crystal & space group & case & functional & remark & formation energy [eV per atom] \\
\hline
USSe & Pnma & - & DFT-PBEsol & - & -1.28 \\
In$_{3}$Ga$_{2}$As$_{3}$Sb$_{2}$ & Imm2, No. 44 & - & DFT (LDA) & doubtful: it includes the strain energy of another functional's geometry & -0.15 \\
Ti3Mo3Al2 & R32 & - & DFT-HSE06 & doubtful: it includes the strain energy of another functional's geometry & -0.27 \\
TaSn2PtSe8 & Pm & sheet, 1 layer & rVV10 & - & -0.29 \\
Pt8Ag & P-31m & - & DFT (LDA) & doubtful: it includes the strain energy of another functional's geometry & 0.03 \\
Ba$_{2}$TaS$_{2}$Se$_{2}$ & I4/mmm, No. 139 & - & PET-OMat-S (machine-learned potential) & - & -1.60 \\
Ag5In & R32 & - & DFT-r2SCAN & - & -0.04 \\
AuNbS$_{3}$ & P2$_{1}$/m, No. 11 & - & SevenNet-l3i5 (machine-learned potential) & doubtful: it includes the strain energy of another functional's geometry & -0.57 \\
YInSnBr$_{6}$ & P312, No. 149 & - & SOGGA & doubtful: it includes the strain energy of another functional's geometry & -1.34 \\
Sb4SiSe8 & F-43m & - & PBEsol+D3 & - & -0.24 \\
ordered AlP$_{0.6}$As$_{0.4}$ & C2, No. 5 & - & DFT-r2SCAN & - & -0.70 \\
NaGaSi & P6$_{3}$/mmc, No. 194 & - & vdW-DF3-opt2 & doubtful: it includes the strain energy of another functional's geometry & -0.06 \\
In$_{2}$SnSiO$_{6}$ & P31m, No. 157 & - & AM05 & doubtful: it includes the strain energy of another functional's geometry & -1.64 \\
Au$_{6}$Ag$_{2}$Ge & Cmmm, No. 65 & - & PET-MAD-S 1.6 (machine-learned potential) & - & 0.06 \\
orthorhombic LuFeO$_{3}$ & - & - & DFT-PBEsol & doubtful & -2.43 \\
Ag3AuS2 & Ibam & - & r2SCAN+D3(BJ)-ATM & doubtful: it relaxed to a cell whose proportions differ from the given one's by over 8% & -0.15 \\